At the ωB97X-D3(BJ) level, gaseous InF3(NHMe2) (name: (dimethylamine)trifluoroindium) shows a Hirshfeld charge on In of 0.76 e, a Hirshfeld charge q(F) per atom of -0.37 e and a Hirshfeld charge on the dimethylamine ligand of 0.36 e.

According to ωB97X-D3(BJ), gaseous In(NH2)3⁻ (doublet, anion of: triamidoindium) has a Hirshfeld charge on In of 0.16 e, a Hirshfeld partial charge of each amido group of -0.39 e, a Hirshfeld spin density on In of 0.67 and a Hirshfeld spin population of each amido (NH₂) group of 0.11.

At the ωB97X-D3(BJ) level, gaseous InH2(OEt)⁻ (doublet, anion of: ethoxodihydridoindium) shows a Hirshfeld charge on In of -0.03 e, a Hirshfeld atomic charge of each terminal H bound to the In centre of -0.22 e, a Hirshfeld fragment charge of the ethoxido ligand of -0.53 e, a Hirshfeld spin density on In of 0.78, a lowest Hirshfeld spin population among terminal H ligands on the In center of 0.07 and a maximum spin population from Hirshfeld analysis on one lone hydrogen atom attached to the central indium atom of 0.08.

At the ωB97X-D3(BJ) level, gaseous InMe(SH) (name: methyl(sulfanyl)indium) shows a Hirshfeld charge on In of 0.38 e, a Hirshfeld partial charge on the methyl (Me) ligand of -0.15 e, a q_Hirshfeld(SH) of -0.23 e, a Hirshfeld spin density on In of 0.67, a CH3 spin population (Hirshfeld) of 0.20 and a Hirshfeld spin population on the sulfanyl ligand of 0.14.

According to ωB97X-D3(BJ), gaseous InCl(NMe2) (name: chloro(dimethylamido)indium) has a Hirshfeld charge on In of 0.26 e, a Hirshfeld charge on Cl of -0.38 e, a sum of Hirshfeld atomic charges in the dimethylamido ligand of 0.13 e, a Hirshfeld spin density on In of 0.01, a Hirshfeld spin density on Cl of 0.00 and a Hirshfeld spin population on the dimethylamido ligand of 0.99.

According to ωB97X-D3(BJ), gaseous InO(OH) (name: hydroxooxoindium) has a Hirshfeld charge on In of 0.78 e, a Hirshfeld atomic charge of the terminal O on the In centre of -0.54 e and an OH group charge (Hirshfeld) of -0.24 e.

At the ωB97X-D3(BJ) level, gaseous InH2(AsH3) (name: (arsine)dihydridoindium) shows a Hirshfeld charge on In of 0.12 e, a Hirshfeld atomic charge of each terminal H bound to the In centre of -0.16 e, a Hirshfeld charge on the arsine ligand of 0.20 e, a Hirshfeld spin density on In of 0.75, a spin population (Hirshfeld) of each terminal hydrogen attached to the central indium of 0.08 and a Hirshfeld spin population on the arsine ligand of 0.09.

At the ωB97X-D3(BJ) level, gaseous InMe2(OH) (name: hydroxodimethylindium) shows a Hirshfeld charge on In of 0.67 e, a net Hirshfeld charge of each methyl (CH3) ligand of -0.17 e and an OH group charge (Hirshfeld) of -0.33 e.

At the ωB97X-D3(BJ) level, gaseous InF(NH2)2⁻ (doublet, anion of: diamidofluoroindium) shows a Hirshfeld charge on In of 0.22 e, a Hirshfeld charge on F of -0.48 e, a Hirshfeld partial charge of each amido group of -0.38 e, a Hirshfeld spin density on In of 0.71, a Hirshfeld spin density on F of 0.04 and a Hirshfeld spin population of each amido (NH₂) group of 0.11.

At the ωB97X-D3(BJ) level, gaseous In(CF3)2⁺ (singlet, cation of: bis(trifluoromethyl)indium) shows a Hirshfeld charge on In of 0.94 e and a Hirshfeld charge on each trifluoromethyl ligand of 0.03 e.

According to ωB97X-D3(BJ), gaseous InMe2I⁺ (doublet, cation of: iododimethylindium) has a Hirshfeld charge on In of 0.73 e, a net Hirshfeld charge of each methyl (CH3) ligand of -0.04 e, a Hirshfeld charge on I of 0.34 e, a Hirshfeld spin density on In of 0.01, a Hirshfeld spin on each CH₃ ligand of 0.01 and a Hirshfeld spin density on I of 0.96.

According to ωB97X-D3(BJ), gaseous InCpMe (name: (cyclopentadienyl)(methyl)indium) has a Hirshfeld charge on In of 0.35 e, a cyclopentadienyl Hirshfeld charge q(Cp) of -0.22 e, a Hirshfeld partial charge on the methyl (Me) ligand of -0.13 e, a Hirshfeld spin density on In of 0.52, an integrated spin density on the cyclopentadienyl moiety (Hirshfeld partitioning) of 0.16 and a CH3 spin population (Hirshfeld) of 0.32.

At the ωB97X-D3(BJ) level, gaseous In(EtCp)Me⁺ (singlet, cation of: (ethylcyclopentadienyl)(methyl)indium) shows a Hirshfeld charge on In of 0.71 e, a Hirshfeld group charge of the ethyl-substituted Cp ligand of 0.25 e and a Hirshfeld partial charge on the methyl (Me) ligand of 0.04 e.

According to ωB97X-D3(BJ), gaseous InMe2(dmp) (name: (3-dimethylaminopropyl)dimethylindium (DADI)) has a Hirshfeld charge on In of 0.47 e, a net Hirshfeld charge of each methyl (CH3) ligand of -0.23 e and a Hirshfeld charge on the 3-dimethylaminopropyl ligand of 0.00 e.

According to ωB97X-D3(BJ), gaseous InCpMe⁻ (singlet, rearranged, anion of: (cyclopentadienyl)(methyl)indium) has a Hirshfeld charge on In of 0.09 e.

According to ωB97X-D3(BJ), gaseous InCl3⁻ (doublet, anion of: indium trichloride) has a Hirshfeld charge on In of 0.25 e, a Hirshfeld charge q(Cl) per atom of -0.41 e, a Hirshfeld spin density on In of 0.69 and a Hirshfeld N_α − N_β for each Cl atom of 0.10.